First-principles data

crystal & system & functional & remark & initial-state Ga 1s XPS shift (std. dev. over atoms) [eV] & minimum initial-state ΔBE(Ga 1s) referenced to the average BE [eV] & initial-state E$_B$,max − ⟨E$_B$⟩ for the Ga 1s level of these atoms [eV] \\
\hline
a-InGaO (In:Ga = 1:2) & 48 Ga atoms, melt-quench model no. 5, without defects & DFT-r2SCAN & not checked against measurements; a learned potential made the glass & 0.21 & -0.38 & 0.40 \\